First-principles data

MgCd3S4 in No. 121 by DFT (r2SCAN) => net magnetization 0.00 μ_B/atom
LiNbFe2P2 in No. 129 by DFT (r2SCAN) => E(lowest non-FM order) − E(FM) -33 meV per magnetic atom